DFT results

DFT (PBEsol) predicts that the band of the bend of CH bonded to two C and Hf (the 5th highest in wavenumber of 6 such; 2 modes per cell) at the reacting site before the step O-H* + (O)2Hf(C5H5)(NMe2)* → (O)3Hf(C5H5)* + HNMe2 (earlier: HfCp(NMe2)3 binds at O-H and loses NMe2 as HNMe2, then the grafted group loses NMe2 as HNMe2 to another O-H) on amorphous SiO2 with a surface OH density of 4.1 nm⁻² (in-plane cell area of 1.5 nm²) (remark: such values missed their lab check in r2SCAN+rVV10; one small patch, and a learned potential made the glass) has a harmonic vibrational frequency (intensity-weighted average) of 901 cm⁻¹.
PBEsol + transition-state theory with r²SCAN vibrations gives Ca surface vacancy on C15 Al2Ca(100) (Ca-terminated) (most stable bulk-truncated termination) (remark: the same calculation in r2SCAN missed its lab check on pure metals' adatoms; this ideal face wouldn't be stable in equilibrium) a log10 of the single-defect diffusivity D in cm²/s at T = 300 °C along the faster of two orthogonal in-plane directions of -13.9, a log₁₀(δD_s in cm³/s) at 100 °C (faster of two orthogonal surface directions, stoichiometric crystal) of -34.1, a log₁₀(δD_s in cm³/s) at 300 °C (faster of two orthogonal surface directions, stoichiometric crystal) of -25.8 and a log₁₀(δD_s in cm³/s) at 400 °C (faster of two orthogonal surface directions, stoichiometric crystal) of -23.5.
DFT (r2SCAN) predicts that magnesium at the Σ13 (31-40)[0001] symmetric tilt boundary of hexagonal close-packed Ru (Ru substitutional site, 2.5 Å off the boundary plane, 1 solute/0.83 nm²) (remark: this method missed its lab check) has a segregation energy relative to a substitutional site in bulk Ru (negative = favorable segregation) of -0.60 eV.
LDA on r²SCAN+rVV10 geometries predicts that a slab model of the tetragonal ZrO2 (101) surface (P42/nmc, free-standing, 6 cation layers) (Ba in the cation layer nearest the surface, 1 Ba-for-Zr substitution and 1 missing O per 45 Å² cell, nothing adsorbed, axes of the 3.6 × 3.6 × 5.2 Å cell) (remark: not checked against measurements) has a solution energy per Ba, taking up rock-salt BaO and giving off monoclinic ZrO2 of -1.939 eV per Ba and a vacuum-level step change ΔΔE_vac (doped minus undoped, dopant side minus opposite side) of -1.22 eV.
PBEsol with a finer k-mesh on r²SCAN+rVV10 geometries predicts that a shorted capacitor of wurtzite Al0.67Sc0.33N (0001) between Mo(110) electrodes (8 cation planes thick, ordered alloy with zigzag chains of the rarer cation, bcc Mo strained to fit the film, single domain, with 1/3 F added for each outermost cation at its top interface, polarized away from the top interface) (remark: the same calculation in HSE06 missed its lab check; an interface reacted) has a Φn (P pointing away from the interface) of 0.84 eV, an electron Schottky barrier height with polarization pointing toward the interface of 1.12 eV, a hole Schottky barrier height with polarization pointing away from the interface of 1.92 eV and a φBp at the interface where P points from the film into the electrode of 1.65 eV.
r²SCAN with half a core hole gives an O atom (neighbours Ga at 1.91 Å (which has 5 O), In at 2.07 Å (5 O), In at 2.15 Å (6 O)) in a-InGaZnO (In:Ga:Zn = 3:1:1) (sample 5, generated by quenching, no defect introduced, smeared by 1 eV, energy axis anchored to the peak position measured for ZnO) (remark: not checked against measurements; a learned potential made the glass) a σ_peak (O K-edge absorption, 1st of 4 peaks) of 0.80 Mb, an O K-edge XANES peak height (absolute cross section, 2nd of 4 peaks) of 0.95 Mb, an O K-edge absorption cross section at the 3rd of 4 peaks of 0.84 Mb and an oxygen K-edge X-ray absorption cross section at peak 4 of 4 of 0.50 Mb.
HSE06 ΔSCF on r²SCAN geometries gives an O atom (neighbours Ga at 1.86 Å (which has 4 O), In at 2.08 Å (6 O), In at 2.20 Å (6 O); 2.85 Å from the defect) at an O vacancy holding one H (charge -1; as H on metal; the missing O was bonded to 1 In, 1 Ga and 2 Zn; nearest metals Ga at 2.0 Å, Zn at 2.1 Å, Zn at 2.1 Å, In at 2.5 Å and Ga at 3.3 Å) in a-InGaZnO (In:Ga:Zn = 3:1:2) (remark: not checked against measurements; a learned potential made the glass; it may ionize in a larger cell; metals trap two of the electrons, and in HSE06 such forms are almost never as stable as charge +1; without the cell's charged background, about 0.2 eV higher per unit of positive charge) an O 1s BE shift vs. mean O BE of the defect-free film of -0.28 eV.
DFT (r2SCAN) gives beryllium at the silicon position complexed with phosphorus at the silicon position (BeSi–PSi) in 4H-SiC (4H polytype, charge -1, Cs symmetry, atom: the defect's P, with 4 C as neighbours) a largest eigenvalue of the on-site force-constant matrix (all other atoms held fixed) of 33.6 eV/Å², an intermediate principal value of the onsite force-constant tensor Φii (all other atoms clamped) of 29.9 eV/Å² and a self-force constant along the softest principal axis with the rest of the lattice frozen of 27.1 eV/Å².
LAK on r²SCAN geometries predicts that BP (F-43m) with 3.12% of the P atoms replaced by C (1.3×10²¹ cm⁻³) (periodic neutral impurities, r2SCAN lattice of the undoped host, spin-orbit coupling neglected) (remark: the same calculation in HSE06 missed its lab check) has an optical effective mass m*_opt (undoped host, rigid bands, same hole concentration) of 0.419 m_e and a bare plasma frequency ωp of the pristine host under rigid-band p-type doping to the same carrier density of 2.10 eV.
DD-PBE0 on HSE06 geometries gives aluminum at the zirconium position complexed with carbon at the oxygen position (AlZr–CO) in m-ZrO2 (charge +2, spin 1/2, on the O site with 3 Zr at a mean 2.09 Å, about C1 symmetry, nucleus: O with 1 Al at 1.88 Å and 3 Zr at 2.19 to 2.30 Å, 2.72 Å from the atom with the most spin) an isotropic part of the ¹⁷O hyperfine tensor of -7.91 MHz, a ¹⁷O dipolar hyperfine coupling T (A∥ = a_iso + 2T) of -2.23 MHz and a Voronoi spin population of the atom of 0.014 electrons.
hybrid DFT (HSE06) predicts that yttrium at the hafnium position complexed with an oxygen vacancy defect (YHf–VO) in ZrHfO4 (space group Pc, no. 7) (chemically ordered alloy, most stable configuration at every charge state) (remark: not checked against measurements) has a (+/0) charge transition level above the VBM of 3.88 eV, a dε(+1/0)/dP, referenced to the VBM of -6 meV/GPa and a rate of change with pressure of EC − ET for the (+1/0) level of 17 meV/GPa.
DFT (PBEsol) gives the band of the C-H stretch of CH3 bonded to C (the higher in wavenumber of 2 such; one mode per cell) at the reacting site after the step O-H* + AlEt3 → O-AlEt2* + C2H6 on hydroxyl-terminated monoclinic HfO2(-111) with 2.3 terminal and 2.3 bridged OH per nm² (in-plane cell area of 1.3 nm²) (remark: such values missed their lab check in r2SCAN+rVV10; the product may have lower forms) a ν̃_harm of 2965 cm⁻¹.